{"formula": "Al4Ti3O12", "sg": "R-3", "xc": "DFT-PBEsol", "ΔEf [eV/atom]": -3.06}
{"formula": "Be1 Sb2 Si1", "sg": "No. 39", "xc": "DFT-r2SCAN", "ΔEf [eV/atom]": 0.07}
{"formula": "lanthanum lead oxide La₄Pb₂O", "sg": "No. 139", "xc": "vdW-DF", "remark": "doubtful: it includes the strain energy of another functional's geometry", "ΔEf [eV/atom]": -1.22}
{"formula": "MoPd₃Rh₅ intermetallic", "sg": "No. 44", "xc": "MS-PBEl", "remark": "doubtful: it includes the strain energy of another functional's geometry", "ΔEf [eV/atom]": -0.08}
{"formula": "MnCo₂ intermetallic", "sg": "No. 227", "xc": "TM", "ΔEf [eV/atom]": 0.05}
{"formula": "RhAuCd₂In₂ intermetallic", "sg": "No. 123", "xc": "DFT (LDA)", "remark": "doubtful: it includes the strain energy of another functional's geometry", "ΔEf [eV/atom]": -0.10}
{"formula": "Li9 N1 Te3", "sg": "No. 221", "xc": "LAK", "ΔEf [eV/atom]": -0.85}
{"formula": "Pt1 Se2 Te2 Ti1", "sg": "No. 164", "xc": "rev-vdW-DF2", "ΔEf [eV/atom]": -0.55}
{"formula": "Mg2Cd2ZnS5", "sg": "Cm", "xc": "DFT-r2SCAN", "remark": "doubtful: it includes the strain energy of another functional's geometry", "ΔEf [eV/atom]": -1.17}
{"formula": "ZrPd3Ge2Si2", "sg": "Pm", "xc": "DFT-HSE06", "remark": "doubtful: it includes the strain energy of another functional's geometry", "ΔEf [eV/atom]": -0.51}
{"formula": "NbIr₃ intermetallic", "sg": "No. 221", "xc": "RPA@r2SCAN", "ΔEf [eV/atom]": -0.67}
{"formula": "Mg2Be2S3Te", "sg": "Pmmm", "xc": "TM", "ΔEf [eV/atom]": -0.74}
{"formula": "MnFe₂Co₄Pd₂ intermetallic", "sg": "No. 156", "xc": "rVV10", "remark": "doubtful: it includes the strain energy of another functional's geometry", "ΔEf [eV/atom]": 0.17}
{"formula": "Hf₃V₂In₃ intermetallic", "sg": "No. 71", "xc": "MACE-MPA-0 (machine-learned potential)", "ΔEf [eV/atom]": 0.00}
{"formula": "C2 Sc4 Se1 Sn1", "sg": "No. 187", "xc": "PET-OMat-S (machine-learned potential)", "ΔEf [eV/atom]": -0.95}
{"formula": "NbPt", "sg": "P2/m", "xc": "DFT-r2SCAN", "ΔEf [eV/atom]": -0.72}
{"formula": "hafnium tantalum tungsten nitride Hf₃Ta₂WN₆", "sg": "No. 156", "xc": "SevenNet-l3i5 (machine-learned potential)", "ΔEf [eV/atom]": -1.25}
{"formula": "Al5N3As2", "sg": "I4/mmm", "xc": "MS-B86bl", "remark": "doubtful: it includes the strain energy of another functional's geometry", "ΔEf [eV/atom]": -0.17}
{"formula": "ordered Ga₀.₈₇₅Al₀.₁₂₅Te₀.₃₇₅Se₀.₆₂₅", "sg": "No. 156", "xc": "rev-vdW-DF2", "ΔEf [eV/atom]": -0.47}
{"formula": "NbPtAl intermetallic", "sg": "No. 189", "xc": "optPBE-vdW", "remark": "doubtful: it includes the strain energy of another functional's geometry", "ΔEf [eV/atom]": -0.61}
{"formula": "TiTa3Si2C6", "sg": "P3m1", "xc": "BEEF-vdW", "ΔEf [eV/atom]": -0.03}
{"formula": "RuCo₂PdNi₄ intermetallic", "sg": "No. 115", "xc": "DFT (LDA)", "remark": "doubtful: it includes the strain energy of another functional's geometry", "ΔEf [eV/atom]": 0.10}
{"formula": "Al1 Br1 H1 I1", "sg": "No. 164", "xc": "DFT-r2SCAN", "remark": "doubtful: it includes the strain energy of another functional's geometry", "ΔEf [eV/atom]": -0.25}
{"formula": "nickel gallium arsenide Ni₅GaAs", "sg": "No. 123", "xc": "DFT-HSE06", "ΔEf [eV/atom]": -0.34}
{"formula": "barium hafnium selenide Ba₂HfSe₄", "sg": "No. 139", "xc": "DFT-PBEsol", "ΔEf [eV/atom]": -1.76}
{"formula": "Ba1 Cl1 P1 Pb1", "sg": "No. 160", "xc": "TM", "ΔEf [eV/atom]": -1.25}
{"formula": "Ba1 Hg1 I2 O2 Pb1", "sg": "No. 8", "xc": "DFT-HSE06", "ΔEf [eV/atom]": -1.38}
{"formula": "O6 Se1 Y2", "sg": "No. 121", "xc": "DFT-PBEsol", "ΔEf [eV/atom]": -2.36}
{"formula": "C₁₀H₁₀AgN₂S₈", "sg": "No. 2", "xc": "HSE06+D3(BJ)", "ΔEf [eV/atom]": 0.02}
{"formula": "WMg₆ intermetallic", "sg": "No. 225", "xc": "MS-PBEl", "ΔEf [eV/atom]": 0.39}
{"formula": "Ni₃Cu₂Zn₃ intermetallic", "sg": "No. 71", "xc": "DFT-PBEsol", "ΔEf [eV/atom]": -0.17}
{"formula": "zirconium titanium tin sulfide Zr₂TiSnS₈", "sg": "No. 164", "xc": "r2SCAN+rVV10", "ΔEf [eV/atom]": -1.45}